Simulation summary

zinc-blende GaAs (F-43m), Mg on Ga's site next to Te on As's site, charge 0, atom: As with 3 Ga at 2.42 to 2.43 Å and 1 Mg at 2.51 Å, 2.5 Å from the defect
functional: r2SCAN ΔSCF
remark: such values missed their lab check; one k-point can split like atoms by about 0.3 eV
binding-energy shift of the As 3d photoemission peak from its position in the defect-free material: -0.44 eV
As 3d BE shift due to initial-state effects, relative to the perfect lattice: -0.53 eV
final-state relaxation contribution to the As 3d BE shift from the perfect-lattice value: 0.09 eV